First-principles data

Crystal, Symmetry, Functional, Result, measured
LuCu5S4, P2/m, DD-r²SCANH with spin-orbit coupling, theoretical VBM–CBM gap 2.1 eV, -
rhombohedral Ce3Ni7Al13Ge6, "R3m, #160", DFT-r2SCAN, average volume per atom 17 Å^3/atom, -
tetragonal CsZn4P3, "P4/mmm, #123", DFT-PBE, theoretical direct band gap 0.09 eV, -
tetragonal AgBe2BS4, "I-42m, #121", HSEsol, theoretical direct band gap 3.42 eV; theoretical density 3.68 g/cm³, -
orthorhombic Cs2MgGe4, "Fddd, #70", DFT-r2SCAN, magnetization M 0.0 Bohr magnetons per atom, -
tetragonal YNi2Ge2, "I4/mmm, #139", r²SCAN+rVV10, theoretical density 7.42 g/cm³; E_compound − E_competing phases -45 meV/atom; cohesive energy of the solid 5.19 eV per atom; electronic DOS g(E_F) 0.60 per eV per atom, -
tetragonal La4ThP3S2, "I4/mmm, #139", DFT-PBEsol, magnetization M 0.0 Bohr magnetons per atom, -
orthorhombic TlCu2NbS4, "Ama2, #40", r²SCAN+rVV10, average volume per atom 22 Å^3/atom, -
KMnCrCl6, Pc, DFT-PBE, average volume per atom 25 Å^3/atom, -
K3BeH5, P63mc, r²SCAN+rVV10, average volume per atom 16 Å^3/atom, -
trigonal Eu2CuAlSn2, "P3m1, #156", r²SCAN+rVV10, ΔE_f -0.6 eV per atom, -
orthorhombic Fe3CrO6, "Cmc2_1, #36", r²SCAN+U, theoretical density 4.97 g/cm³, -
monoclinic RbBi2F7, "C2, #5", DD-r²SCANH with spin-orbit coupling, "DD-r²SCANH direct–fundamental gap difference E_g,dir − E_g 0.14 eV", -
trigonal LiSbF6, "P-31c, #163", DFT-PBE, ΔE_f -2.5 eV per atom, -
BaZnSi, P63/mmc, DFT-r2SCAN, shear modulus of elasticity 35 GPa; Young's modulus of elasticity 84 GPa, -
ZrNbRu2, Fm-3m, DFT-r2SCAN, magnetization M 0.1 Bohr magnetons per atom, -
cubic K2NaAlF6, "Fm-3m, #225", r²SCAN0, theoretical direct band gap 10.97 eV; theoretical density 3.10 g/cm³; E_compound − E_competing phases -48 meV/atom, "density 2.99 g/cm³ (elpasolite, measured specific gravity)"
orthorhombic K2NiO3, "Cmcm, #63", r²SCAN+rVV10, ΔE_f -1.3 eV per atom, -
cubic Rh6Cd2B, "Fm-3m, #225", DFT-r2SCAN, magnetization M 0.0 Bohr magnetons per atom, -
triclinic Ti3W2O11Cl2, "P-1, #2", r²SCAN+rVV10, theoretical direct band gap 1.41 eV, -
orthorhombic TiVO4, "Cmc2_1, #36", r²SCAN+rVV10, ΔE_f -3.0 eV per atom, -
rhombohedral BaZr(BO3)2, "R-3, #148", DFT-r2SCAN, theoretical density 4.37 g/cm³; E_compound − E_competing phases -29 meV/atom; cohesive energy of the solid 6.89 eV per atom, -
monoclinic Ti2Ta7O9, "C2/m, #12", DFT-PBE, ΔE_f -2.1 eV per atom, -
rhombohedral Cs2RbTe2, "R-3m, #166", r²SCAN+rVV10, magnetization M 0.0 Bohr magnetons per atom, -